[r²SCAN+rVV10] RhSi(100) deposited on Ba2ZrO4(001): shortest distance across = 1.66 Å, interface dipole = 2.51 eV
[r²SCAN+rVV10] Pt(100) deposited on Ca4Al6O13(100): shortest distance across = 2.08 Å, interface dipole = 1.32 eV